Ga3In in R-3m, rhombohedral by PET-OMAD, harmonic (on a structure that the potential relaxed and DFT didn't) => wavenumber of the lowest-lying q = 0 optical phonon computed with an ML potential (negative for an unstable mode) 45 cm^-1, MLIP highest zone-center phonon frequency without the non-analytical correction 187 cm^-1, lowest vibrational wavenumber among modes that double the unit cell (machine-learned force field, negative when imaginary) -37 cm^-1, largest imaginary phonon frequency from a machine-learning potential (given as negative, 0 if none) -37 cm^-1, maximum phonon frequency (machine-learning potential) 187 cm^-1
Ca4F6O19Si9 in P2, monoclinic by a learned potential, harmonic, on a structure that the potential relaxed and DFT didn't => wavenumber of the lowest-lying q = 0 optical phonon computed with an ML potential (negative for an unstable mode) 30 cm^-1, MLIP highest zone-center phonon frequency without the non-analytical correction 1264 cm^-1, lowest vibrational wavenumber among modes that double the unit cell (machine-learned force field, negative when imaginary) 13 cm^-1, largest imaginary phonon frequency from a machine-learning potential (given as negative, 0 if none) 0 cm^-1, maximum phonon frequency (machine-learning potential) 1267 cm^-1, average phonon frequency from a machine-learning interatomic potential 487 cm^-1